Simulation summary

1. La2TiWS6 in P1: r2SCAN+rVV10 heat of formation -1.84 eV per atom
2. MnGeO4 in Pmmm: DFT-r2SCAN atomic volume 9.3 Å³/atom
3. tetragonal Ge$_2$IrO$_6$ in P$\bar{4}$2$_1$m: DFT-r2SCAN ρ 8.19 g/cm^3, energy relative to competing phases 7 meV atom⁻¹, cohesive energy 5.07 eV per atom, DOS at the Fermi level 0.14 per eV per atom
4. monoclinic Ca$_5$P$_4$V in P2$_1$/m: DFT-r2SCAN atomic volume 24.0 Å³/atom